Calculated properties

When CrNaO2 (space group C2/m, monoclinic) (+3% uniaxial strain along [001]) is calculated with revPBE, the net magnetic moment μ is 0.00 μ_B/atom.

We ran DFT (PBE) on Sn2Fe3La (space group P6/mmm, hexagonal) (on the lattice of LaRu3Sn2) and found that its net magnetic moment μ is 1.06 μ_B/atom.

We ran WC on BaMn2Bi2 (space group I4/mmm) (remark: not the ground state) and found that its net magnetic moment μ is 1.54 μ_B/atom.

When Rb6Cr2O7 (space group P21/c) is calculated with r2SCAN meta-GGA, the net magnetic moment μ is 0.00 μ_B/atom.

When SrCaRu2O6 (space group I-42m) (+3% biaxial strain in the (001) plane) is calculated with DFT-LDA (remark: doubtful), the net magnetic moment μ is 0.00 μ_B/atom.

We ran DFT (PBE) on PdCuNi2Co2 (space group P3m1, trigonal) (+1% uniaxial strain along [0001]) and found that its net magnetic moment μ is 0.83 μ_B/atom.

We ran DFT (PBE) on Fe2BSb (space group P21) (+1.5% biaxial strain in the (001) plane) and found that its net magnetic moment μ is 0.92 μ_B/atom.

When Mn3Co3GaSn (space group P4mm) is calculated with optB86b-vdW, the net magnetic moment μ is 1.33 μ_B/atom.